Computed values

tetragonal (P42/nmc) ZrO2 with La on 3.12% of the cation sites and V on 3.12% of the cation sites, stress-free, one quasi-random Zr30LaVO64 cell
functional: DFT (LDA)
remark: the same calculation in r2SCAN+rVV10 missed its lab check
energy above the polar orthorhombic phase (Pca2_1): -23.5 meV per formula unit

t-phase Hf0.5Zr0.5O2 (space group P42/nmc) with 6.25 cation% Mg and 6.25 cation% W, stress-free, one quasi-random Hf14Zr14Mg2W2O64 cell
functional: HSE06 on r²SCAN+rVV10 geometries
remark: the same calculation in r2SCAN+rVV10 missed its lab check; the tetragonal cell is distorted, and is tetragonal only on average
energy above the polar orthorhombic phase (Pca2_1): 15.2 meV per formula unit